Simulation summary

Compound  Case  Method  Remark  Result
reaction Ni(CH2CHCH2)(Cp)* + O* → Ni(Cp)* + CH2CHCH2O* on Ni(111)  -  r2SCAN+rVV10//rev-vdW-DF2  the same calculation in rev-vdW-DF2 missed its lab check; the path may rise further; only an estimate, as no saddle converged  E_act vs. separately adsorbed reactants 0.24 eV
reaction Mo(acac)3* + H* → Mo(acac)2* + Hacac* on Mo(110) precovered with 9.1 H per nm²  1.75 nm² cell, Hacac: acetylacetone (enol), acac: acetylacetonate  optB88-vdW//rev-vdW-DF2  the same calculation in rev-vdW-DF2 missed its lab check on clean surfaces' barriers; the barrier may be too low, as DFT didn't follow the whole path; DFT didn't follow the whole path  E_act vs. separately adsorbed reactants 2.71 eV
the reaction Ti(N(CH3)2)4* + H* → Ti(N(CH3)2)3* + HN(CH3)2* on Si-terminated C54-TiSi2(111) precovered with 13.2 H per nm²  1.82 nm² cell  r2SCAN+rVV10//rev-vdW-DF2  the same calculation in rev-vdW-DF2 missed its lab check on clean surfaces' barriers; the surface itself rearranges; the layer rearranges into a lower form than its reference; the layer has a lower arrangement that the search missed; the search may have missed a lower arrangement of the layer; may include a further rebuilding of the surface  E_act vs. separately adsorbed reactants 1.92 eV
reaction Ir(EtCp)(cod)* + O* → Ir(cyclo[CCH2CH2CHCHCH2CH2CH])(EtCp)* + OH* on Ir(100)  cod: 1,5-cyclooctadiene  RPBE//rev-vdW-DF2  a lower minimum lies just before the saddle  E_act vs. separately adsorbed reactants 1.81 eV
reaction NiCl2* + H* → NiCl* + HCl* on Ni-terminated δ-Ni2Si(100) (axes b < a < c) precovered with 11.5 H per nm²  1.05 nm² cell  RPBE//rev-vdW-DF2  the layer rearranges into a higher form than its reference, and a lower one may exist; the path's real top is probably higher; only an estimate, as no saddle converged  E_act vs. separately adsorbed reactants 0.54 eV; transition-state energy relative to that on the clean surface, both referenced to the gas phase 1.25 eV
reaction of adsorbed NH with adsorbed O to give adsorbed OH and adsorbed N on the (110) surface of RuAl terminated by both Al and Ru  -  rev-vdW-DF2  this method missed its lab check  E_act vs. separately adsorbed reactants 1.42 eV
elementary step TiCl₂* + H* → TiCl* + HCl* on Si/Ti-terminated Ti₅Si₃(0001)  -  optB88-vdW//rev-vdW-DF2  the same calculation in rev-vdW-DF2 missed its lab check; the program warned about an electronic state; the path's real top is probably higher; probably too high; only an estimate, as no saddle converged  E_act vs. separately adsorbed reactants 3.69 eV
step in which adsorbed Co(CH₂CHCH₂)(CO)₃ and adsorbed O react to give adsorbed Co(CH₂CHCH₂)(CO)₂ and adsorbed CO₂ on Co(0001)  -  r2SCAN+rVV10//rev-vdW-DF2  the same calculation in rev-vdW-DF2 missed its lab check; a ligand is bound by another atom than usual; its magnetic state may differ from rev-vdW-DF2's; the saddle is only one stage's, and another may be higher; DFT didn't follow the whole path  E_act vs. separately adsorbed reactants 1.14 eV
HI* + O* → OH* + I* step on the Al-terminated (101̄1) facet of Ni₂Al₃  -  optB88-vdW//rev-vdW-DF2  the same calculation in rev-vdW-DF2 missed its lab check  E_act vs. separately adsorbed reactants 0.17 eV
surface step Si₃H₈* + I* → SiH₃SiH₂SiH₂* + HI* on the Si-terminated Mo₃Si(110) surface carrying 5.9 preadsorbed I per nm²  1.35 nm² cell  RPBE//rev-vdW-DF2  it may split as it lands; the layer rearranges into a higher form than its reference, and a lower one may exist  E_act vs. separately adsorbed reactants 2.65 eV
step in which adsorbed BH₃ and adsorbed Br react to give adsorbed BH₂ and adsorbed HBr on W(110)  -  RPBE//rev-vdW-DF2  a lower path, on which other bonds change too, may exist  E_act vs. separately adsorbed reactants 2.55 eV
reaction Si2H6* + F* → SiH3SiH2* + HF* on Si-terminated IrSi(011) (axes b < a < c) precovered with 5.1 F per nm²  1.57 nm² cell  optB88-vdW//rev-vdW-DF2  the same calculation in rev-vdW-DF2 missed its lab check on clean surfaces' barriers; an adsorbed state may be short-lived; it may split as it lands; the surface itself rearranges; the layer rearranges into a higher form than its reference, and a lower one may exist; the barrier may be too high, as the path starts above the reactants' lowest state; the saddle has no imaginary mode on a rigid slab; DFT didn't follow the whole path  E_act vs. separately adsorbed reactants 0.94 eV
step from cyclo[CH₂CH₂CHCHCH₂CHCHCH]* and O* (initial state) to cyclo[CH₂CHCHCH₂CHCHCHCH]* and OH* (final state) on the Rh(100) facet  -  optB88-vdW//rev-vdW-DF2  the same calculation in rev-vdW-DF2 missed its lab check  E_act vs. separately adsorbed reactants 0.84 eV
adsorbed Ni(CH₂CHCH₂)₂ + adsorbed H → adsorbed Ni(CH₂CHCH₂) + adsorbed CH₃CHCH₂ on Al-terminated NiAl(100)  -  RPBE//rev-vdW-DF2  only an estimate, as no saddle converged  E_act vs. separately adsorbed reactants 0.86 eV
reaction Cu(iPr-amd)* + H* → Cu* + HiPr-amd* on Al-terminated θ-CuAl2(001) precovered with 16.4 H per nm²  1.83 nm² cell, HiPr-amd: N,N'-diisopropylacetamidine, iPr-amd: N,N'-diisopropylacetamidinate  rev-vdW-DF2  this method missed its lab check on clean surfaces' barriers; the surface itself rearranges; the layer rearranges into a higher form than its reference, and a lower one may exist; the barrier may be too high, as the path starts above the reactants' lowest state; may include a further rebuilding of the surface; the barrier may be too low, as DFT didn't follow the whole path  E_act vs. separately adsorbed reactants 2.27 eV
reaction ZrCp2Cl2* + SiH3* → ZrCp2Cl* + SiH3Cl* on Si-terminated ZrSi2(021) (axes c < a < b)  -  r2SCAN+rVV10//rev-vdW-DF2  the same calculation in rev-vdW-DF2 missed its lab check; the barrier may be far too high, as the path may not begin at the reactant's lowest pose  E_act vs. separately adsorbed reactants 1.61 eV
reaction Ru(C2H5)Cp(CO)2* + O* → Ru(C2H5)Cp(CO)* + CO2* on Ru(10-11)  -  rev-vdW-DF2  this method missed its lab check; the saddle is only one stage's, and another may be higher; the barrier may be far too high, as the path may not begin at the reactant's lowest pose; DFT didn't follow the whole path  E_act vs. separately adsorbed reactants 1.68 eV
reaction NiCl₂* + H* → NiCl* + HCl* on Ni/Si-terminated NiSi(010) (axes b < a < c)  -  rev-vdW-DF2  this method missed its lab check; the surface itself rearranges  E_act vs. separately adsorbed reactants 1.25 eV
the reaction Nb(CH3)3Cl2* + H* → Nb(CH3)3Cl* + HCl* on Si-terminated NbSi2(10-12) precovered with 9.8 H per nm²  1.53 nm² cell  rev-vdW-DF2  this method missed its lab check on clean surfaces' barriers; the layer rearranges into a higher form than its reference, and a lower one may exist; the barrier may be too low, as DFT didn't follow the whole path; DFT didn't follow the whole path  E_act vs. separately adsorbed reactants 1.68 eV
elementary step Hf(NH)F₂* + H* → Hf(NH)F* + HF* on Hf/N-terminated HfN(100)  -  optB88-vdW//rev-vdW-DF2  the same calculation in rev-vdW-DF2 missed its lab check; freeing the products takes more than this barrier; a lower minimum lies just before the saddle; a reactant or product has no intact minimum  E_act vs. separately adsorbed reactants 2.85 eV
reaction Si3H8* + F* → SiH3SiH2SiH2* + HF* on Si-terminated MnP-type RhSi(011) (axes b < a < c) precovered with 10.1 F per nm²  1.58 nm² cell  optB88-vdW//rev-vdW-DF2  the same calculation in rev-vdW-DF2 missed its lab check on clean surfaces' barriers; the surface itself rearranges; the layer rearranges into a lower form than its reference; the layer has a lower arrangement that the search missed; may include a further rebuilding of the surface; only an estimate, as no saddle converged  E_act vs. separately adsorbed reactants 2.78 eV
the reaction SiH4* + F* → SiH3* + HF* on Si-terminated HfSi(210) (axes b < c < a)  -  r2SCAN+rVV10//rev-vdW-DF2  the same calculation in rev-vdW-DF2 missed its lab check  E_act vs. separately adsorbed reactants 1.80 eV
step Al(CH₃)₂* + ZrCl₄* → Al(CH₃)₂Cl* + ZrCl₃* on ZrAl₃(110) (D0_23 structure, Al-terminated)  -  rev-vdW-DF2  this method missed its lab check  E_act vs. separately adsorbed reactants 0.84 eV
the reaction Al(CH3)3* + Ti(CH3)Cl3* → Al(CH3)3Cl* + Ti(CH3)Cl2* on Al-terminated Al3Ti(110)  -  RPBE//rev-vdW-DF2  the program warned about an electronic state; only an estimate, as no saddle converged; further bonds break past the saddle  E_act vs. separately adsorbed reactants 1.39 eV
step in which adsorbed CH₃OH and adsorbed F react to give adsorbed CH₃O and adsorbed HF on Pt(111)  -  optB88-vdW//rev-vdW-DF2  the same calculation in rev-vdW-DF2 missed its lab check; a lower minimum lies just before the saddle; the top lies below the separated reactants or products  E_act vs. separately adsorbed reactants 0.02 eV